DFT results

DFT-PBEsol predicts that Ni₂MnFe (space group Pmmm) (remark: doubtful) has a lattice constant a of 3.499 Å, a lattice constant b of 3.546 Å, a lattice constant c of 10.53 Å, a density of 8.703 g/cm³ and a mean distance to the nearest neighbour of 2.463 Å.
DFT-PBEsol predicts that CaMgMnGa2 (space group P4/mmm) has a volume of 20.4 Å³ per atom.
DFT-PBEsol gives LiSc₂Ni (space group P4/mmm) a volume of 18.4 Å³ per atom.
GFN1-xTB (tight binding) predicts that Ti7Te (space group Fm-3m) has a volume of 18.2 Å³ per atom.